Q: What does r²SCAN give for bixbyite In2O3 in Ia-3?
A: The d(O–In) to the closest In atom is 2.14 Å, the spring constant for stretching between oxygen and the closest indium atom is 6.1 eV/Å², the O–In distance to the 2nd nearest In atom is 2.19 Å, the k_stretch(O–In) for the 2nd closest In atom to O is 4.3 eV/Å², the O–In distance (3rd nearest In atom) is 2.21 Å and the O–In bond-stretching force constant k (3rd closest In atom) is 3.6 eV/Å².

Task: estimate the r²SCAN result for an O-on-P substitution in zinc-blende InP (neutral charge state with 1 unpaired electron).
Answer: O–In distance to the 4 nearest In neighbors 2.31 Å and stretching force constant between oxygen and each of its 4 nearest indium atoms 2.4 eV/Å²